{"compound": "AcCdIO6", "space_group": "P312", "method": "r2SCAN", "m_h* (ab plane) [m_e]": 6.5, "hole effective mass along c [m_e]": 5.8}
{"compound": "LaTa7O19", "space_group": "P-6c2", "method": "r2SCAN", "band gap E_g neglecting spin-orbit coupling (r2SCAN) [eV]": 3.68}
{"compound": "Ag₃SeO₃F₃", "space_group": "R3, rhombohedral", "method": "r2SCAN", "single-crystal elastic constant C11 [GPa]": 112, "single-crystal elastic constant C12 [GPa]": 94.2, "single-crystal elastic constant C13 [GPa]": 59.4, "single-crystal elastic constant C33 [GPa]": 53.9, "single-crystal elastic constant C44 [GPa]": 13.3, "single-crystal elastic constant C14 [GPa]": 0.8}
{"compound": "CrNaF₄", "space_group": "P2₁/c, monoclinic", "method": "r2SCAN+U", "AFM–PM transition temperature T_N [K]": 6.5, "molecular-field ordering temperature [K]": 13, "paramagnetic Curie–Weiss temperature [K]": -11, "magnon bandwidth [meV]": 2.3, "maximum spin wave speed c_max [km s⁻¹]": 0.90, "minimum magnon velocity v_min [km s⁻¹]": 0.10}
{"compound": "RuNb₅", "space_group": "P4/mmm, tetragonal", "method": "r2SCAN", "G-modulus [GPa]": 53.6, "Young's modulus [GPa]": 148, "lateral contraction ratio ν": 0.38, "ρ [g cm⁻³]": 9.10, "inverse volume compressibility [GPa]": 200, "universal elastic anisotropy (A_U)": 0.38}
{"compound": "C₂₂H₂₀F₁₂HgN₄P₂", "space_group": "P1̄, triclinic", "method": "r2SCAN+rVV10", "effective mass of electrons [m_e]": 4.30}
{"compound": "Al₄FeMg", "space_group": "Pmma, orthorhombic", "method": "r2SCAN", "Curie point [K]": 156, "molecular-field ordering temperature [K]": 326, "paramagnetic Curie–Weiss temperature [K]": 326, "magnon bandwidth [meV]": 406}
{"compound": "Hf2ZrN2", "space_group": "R-3m", "method": "r2SCAN", "modulus of the zirconium nuclear quadrupole coupling e²Qq/h [MHz]": 4.22, "highest-frequency Zr NQR line [MHz]": 1.26, "main component V_zz of the EFG tensor at N [×10²¹ V/m²]": -0.37, "EFG asymmetry (N)": 0.00, "modulus of the nitrogen nuclear quadrupole coupling e²Qq/h [MHz]": 0.181, "highest-frequency N NQR line [MHz]": 0.136}
{"compound": "LiTlSiF6", "space_group": "P312", "method": "r2SCAN", "nearest-neighbour Si–F distance [Å]": 1.70, "nearest-neighbour Li–F distance [Å]": 2.02, "nearest-neighbour Tl–F distance [Å]": 2.78}
{"compound": "Pd₉HfLa₂", "space_group": "P4/mmm, tetragonal", "method": "r2SCAN", "nearest-neighbour Hf–Pd distance [Å]": 2.79, "Pd–Pd nearest-neighbor distance [Å]": 2.79, "nearest-neighbour La–Pd distance [Å]": 2.92}
{"compound": "GaZn₅Sc₂", "space_group": "Cmcm, orthorhombic", "method": "r2SCAN", "N_3d(E_F) of Sc in states/(eV·Sc atom)": 1.04, "N_3d(E_F) of Zn in states/(eV·Zn atom)": 0.011, "N_4s(E_F) of Ga in states/(eV·Ga atom)": 0.011, "N_4p(E_F) of Ga in states/(eV·Ga atom)": 0.48}
{"compound": "Ir₄CrV₃", "space_group": "Cmmm, orthorhombic", "system": "193Ir Mössbauer spectroscopy", "method": "r2SCAN", "site-averaged isomer shift δ_IS (rel. to Ir metal) [mm/s]": 1.24}
{"compound": "PdTc₃", "space_group": "P6₃/mmc, hexagonal", "method": "r2SCAN", "N_4d(E_F) of Tc in states/(eV·Tc atom)": 0.42, "N_4d(E_F) of Pd in states/(eV·Pd atom)": 0.11}
{"compound": "K2InP2S7", "space_group": "C2/m", "method": "r2SCAN+rVV10", "mean Bader charge on potassium atoms [e]": 0.85, "mean Bader charge on indium atoms [e]": 1.45, "mean Bader charge on phosphorus atoms [e]": 1.50, "mean Bader charge on sulfur atoms [e]": -0.88}
{"compound": "ordered YIn₀.₅Ga₀.₅", "space_group": "P4/mmm, tetragonal", "method": "r2SCAN", "free-carrier plasma frequency [eV]": 3.84, "Fermi velocity v_F (rms) [×10⁵ m/s]": 5.18, "product of electrical resistivity ρ and carrier mean free path λ [×10⁻¹⁶ Ω m²]": 22.1, "lowest Drude plasma frequency [eV]": 3.18, "Drude plasma energy (maximum over directions) [eV]": 4.13, "resistivity × MFP along the best axis [×10⁻¹⁶ Ω m²]": 19.3}
{"compound": "RhAgAsO₆", "space_group": "P3̄1c, trigonal", "method": "r2SCAN", "ρλ product along the least favorable axis [×10⁻¹⁶ Ω m²]": 46.1, "spin polarization P of the electric current [%]": -81}